compound & method & W$_{sep}$ [J m⁻²] & shortest interfacial contact distance [angstrom] & dipole potential step across the interface [eV] \\
\hline
cubic SrSe(100) on top of loellingite FeAs$_{2}$(101) & r2SCAN+rVV10 & 0.689 & 2.95 & -1.18 \\